Calculations on a-SnO2-ZrO2-In2O3-Ga2O3 (molar ratio 63:26.5:6.1:4.4) with r2SCAN+rVV10 (remark: a learned potential made the glass) yield a mass per unit volume of 6.281 g/cm^3, a Young's modulus E of 123 GPa, an average cation coordination number of 5.97, a mean bond length of 2.089 angstrom and a ΔE_form of -2.22 eV/atom. With r2SCAN with HSE06's shift, we obtain for a-Y2O3-ZrO2 (molar ratio 35.1:64.9) (remark: a learned potential made the glass) a calculated band gap energy by the Tauc method of 5.24 eV and a real part of the refractive index at 633 nm of 2.077. With r2SCAN with HSE06's shift, we obtain for amorphous Sc2O3-doped Al2O3 (8 mol% Sc2O3) (remark: a learned potential made the glass) a calculated band gap energy by the Tauc method of 6.12 eV and a real part of the refractive index at 633 nm of 1.708. Calculations on amorphous Ga49Al29In22 oxide with DFT-r2SCAN (remark: a learned potential made the glass) yield a zero-frequency dielectric constant of 11.6. Calculations on a-ZnO-MgO-In2O3-HfO2 (molar ratio 38.6:35.1:17:9.4) with DFT-r2SCAN (remark: a learned potential made the glass) yield a zero-frequency dielectric constant of 13.5. Calculations on a-S59As27Ge14 with r2SCAN+D3 (remark: a learned potential made the glass) yield a calculated electronic band gap ignoring tail states of 2.06 eV. Calculations on a-Se75Si20Ge5 with a learned potential yield a density (d) of 3.410 g/cm^3, an atom density of 29.99 atoms/nm³ and an average coordination number of 2.501. Calculations on a-SiO2-SrO-Y2O3 (molar ratio 75.9:17.1:7) with r2SCAN with HSE06's shift (remark: a learned potential made the glass) yield a calculated band gap energy by the Tauc method of 6.66 eV and a real part of the refractive index at 633 nm of 1.596.